The reaction SiH2Cl* → SiHCl* + H* (decomposition of an adsorbed fragment; the group's H moves to a surface Si atom that is three or more bonds from its site, and its Si atom bonds to a surface Si atom that is two bonds from its site) at the two atoms of one dimer (Si-SiH2Cl and Si-Cl) on otherwise adsorbate-free Si(001)-(2×1) (2.36 nm² supercell) was studied in r2SCAN+rVV10 (remark: a bare dimer is flat rather than buckled in some state), where its zero-point correction to the activation barrier equals -0.10 eV and its zero-point correction to the reaction energy equals 0.01 eV. The etch step (*O)3Si(OH) + HF(g) → (*O)2SiF(OH) + *OH (HF breaking the Si-O back bond) on amorphous SiO2 with 2.1 OSiMe3 and 2.1 OH per nm² (at the Si that starts bonded to O at 1.60, O at 1.61, O at 1.62 and O at 1.65 Å, whose 1.60 Å bond breaks, 1.45 nm² cell) was studied in r2SCAN+rVV10 (remark: one patch of a glass that a learned potential made; one site of one small amorphous model), where its zero-point correction to the activation barrier (from the adsorbed state) equals -0.05 eV, its zero-point correction to the transition-state energy (relative to the separated reactants) equals 0.04 eV, its zero-point correction to the adsorption energy before reaction equals 0.09 eV and its zero-point correction to the reaction energy (from the separated reactants to the product) equals 0.12 eV.